Calculated properties

Q: What does LDA give for TiFe₂Si (No. 225)?
A: The Hill shear modulus is 161.4 GPa, the VRH Young's modulus is 402.8 GPa, the elastic stiffness constant C11 is 501.1 GPa, the elastic stiffness constant C12 is 149.4 GPa and the elastic stiffness constant C44 is 152.4 GPa.